DFT results

r²SCAN predicts that ScCo2In (Pmma) has a density of states at the Fermi level of 0.54 per eV per atom.
r²SCAN predicts that Y3Pd2 (R-3) has a real relative permittivity (n² − k²) at 633 nm of -5.1 and an imaginary dielectric function ε2(633 nm) of 15.
r2SCAN+rVV10 shifted to the HSE06 gap predicts that C14H11N3O2 (P-1) has an energy at which direct absorption first reaches 1 per micrometre of 3.03 eV, a calculated onset energy in excess of the band gap Eg of 0.09 eV, an energy at which direct absorption first reaches 10 per micrometre of 3.99 eV, an α_dir(589 nm) of 0.00 per μm and an ideal solar conversion efficiency of a 0.5 micron thick PV cell without phonon-assisted absorption of 3.2 %.
r2SCAN+rVV10 gives Tl2Y2ZrSe6 (C2/m) a Vzz(Tl) of -6.91 ×10²¹ V/m², a η of the EFG at Tl of 0.03, a Vzz(Y) of 0.58 ×10²¹ V/m², a η of the EFG at Y of 0.38, a Vzz(Zr) of -1.08 ×10²¹ V/m² and a η of the EFG at Zr of 0.51.
r²SCAN gives Pd8Ga2Ge (Immm) a ħω_p of 4.69 eV, a vF,rms of 5.98 ×10⁵ m/s, a ρ·λ of 14.1 ×10⁻¹⁶ Ω m², a minimum plasma frequency of 4.31 eV, an ωp,max of 4.89 eV and a ρλ along the most favorable axis of 12.5 ×10⁻¹⁶ Ω m².
r2SCAN+U gives RbPb2CeBr8 (P2/m) an electron effective mass along [101] of 8.1 m_0 and an effective mass of electrons at an angle of 4° to [10−1] of 42 m_0.
r²SCAN predicts that HfZr3Fe8 (R3m) has a mean net atomic charge of Hf from Bader analysis of 1.27 e, a mean net atomic charge of Zr from Bader analysis of 1.33 e and a mean net atomic charge of Fe from Bader analysis of -0.66 e.
r²SCAN gives La12InGa5 (Immm) an average Bader volume of La of 31.2 Å3, an average Bader volume of In of 50.2 Å3 and an average Bader volume of Ga of 31.6 Å3.
r2SCAN+rVV10 predicts that Ba3Ga2Bi4 (C2/c) has an occupied Bi 6s band center relative to the valence band maximum of -10.79 eV, a 6p-projected electron count per Bi site in the occupied bands of 4.1 and an occupied Bi 6p band center relative to the valence band maximum of -2.03 eV.
r²SCAN predicts that Y4PdAl3 (P4/mmm) has an average Bader volume of Y of 17.1 Å3, an average Bader volume of Pd of 28.4 Å3 and an average Bader volume of Al of 28.9 Å3.
r2SCAN+rVV10 predicts that Cs2NiVSe4 (C2/c) has an energy above hull (E_hull) of 0.0 meV per atom, a cohesive energy (E_coh) of 3.86 eV atom⁻¹ and a crystallographic density Dx of 4.69 g/cc.
r2SCAN + SOC gives CaB2S3O13 (P2_1/m) a valence-band spin splitting of 0.00 meV, a linear spin-splitting coefficient for holes of 0.00 eV Å, an energy separation of the spin-split conduction bands of 0.00 meV and a conduction-band spin-splitting constant α of 0.00 eV Å.